Simulation summary

Q: What does DD-PBE0 on HSE06 geometries give for Mn on Mg's site in MgO (space group Fm-3m) (charge +2, spin 3/2, about Oh symmetry, nucleus: Mg with 6 O at 2.06 to 2.13 Å, 3.0 Å from the atom with the most spin, mean of 12 alike) (remark: the isotropic part lacks core polarization)?
A: The isotropic ²⁵Mg hyperfine coupling a is -0.50 MHz and the axial ²⁵Mg hyperfine coupling b (A∥ = a + 2b) is -0.20 MHz.